formula & symmetry & functional & result \\
\hline
Ta2VB4 & Immm & r2SCAN meta-GGA & intensity reflection coefficient at 450 nm 50 %; intensity reflection coefficient at 550 nm 49 %; intensity reflection coefficient at 633 nm 51 %; intensity reflection coefficient at 650 nm 52 % \\
ScAs3S6 & P21/m & r2SCAN+rVV10 & average Bader volume of Sc 10.2 Å^3; average Bader volume of As 18.6 Å^3; average Bader volume of S 24.8 Å^3 \\
Sr2AlH7 & C2/c & r2SCAN meta-GGA & conduction-band effective mass 1.10 m_e \\
Ti2VS6 & P-1 & r2SCAN+rVV10 & second-order elastic constant C44 42.2 GPa; second-order elastic constant C55 30.1 GPa; second-order elastic constant C66 29.6 GPa; second-order elastic constant C14 -6.6 GPa; second-order elastic constant C15 8.8 GPa; second-order elastic constant C16 -6.8 GPa \\
Mo2Se3S & P3m1 & r2SCAN+rVV10 & shear modulus μ 36.2 GPa; Young's modulus E 88.2 GPa; Poisson's ratio ν 0.22; theoretical density 6.39 g/cm^3; B 39.6 GPa; universal anisotropic index 4.2 \\
Mg6Ag10Ga & P-31m & r2SCAN meta-GGA & intensity reflection coefficient at 450 nm 78 %; intensity reflection coefficient at 550 nm 75 %; intensity reflection coefficient at 633 nm 76 %; intensity reflection coefficient at 650 nm 77 % \\
C5H9N3 & P21/c & r2SCAN+rVV10 & bulk-to-shear modulus ratio 1.67; compressional wave velocity 4.34 km s⁻¹; speed of sound (transverse waves) 2.50 km s⁻¹; mean sound speed 2.78 km s⁻¹; Debye characteristic temperature 426 K; κ_L,min 1.4 W/(m·K) \\
Ba8Al & I4/mmm & r2SCAN meta-GGA & shear modulus μ 5.5 GPa; Young's modulus E 13.7 GPa; Poisson's ratio ν 0.25; theoretical density 3.56 g/cm^3; B 8.8 GPa; universal anisotropic index 3.1 \\
Na2PbUSe4 & P2/m & r2SCAN+rVV10 & mean atomic volume 26.8 A^3/atom \\
AgHfGeO5 & C2/c & r2SCAN meta-GGA & largest spin magnetic moment in an atom-centered sphere 0.43 μ_B \\
Cr5MnRh6 & Cmmm & r2SCAN meta-GGA & largest spin magnetic moment in an atom-centered sphere 3.70 μ_B \\
Ba2SrSnSe4 & P2/m & r2SCAN+rVV10 & bulk elastic modulus 45 GPa \\
Ti3V3Ir2 & R32 & r2SCAN meta-GGA & modulus of the vanadium nuclear quadrupole coupling e²Qq/h 3.92 MHz; V NQR frequency ν_NQR (highest line) 0.840 MHz \\
C24H16Cd2N14O6 & P-1 & r2SCAN+rVV10 & first-order pressure coefficient of the electronic gap 50.5 meV/GPa; calculated ∂E_g/∂(ln V) -0.74 eV; calculated dE_g^dir/d ln V -0.83 eV; B 14.6 GPa \\
CaLa2MgN & P4/mmm & r2SCAN+rVV10 & second-order elastic constant C11 106 GPa; second-order elastic constant C12 38.7 GPa; second-order elastic constant C13 34.8 GPa; second-order elastic constant C33 72.3 GPa; second-order elastic constant C44 38.1 GPa; second-order elastic constant C66 37.8 GPa \\
FeRh5Zn4 & P4/mmm & r2SCAN meta-GGA & average Bader charge of Fe 0.75 e; average Bader charge of Rh -0.51 e; average Bader charge of Zn 0.45 e \\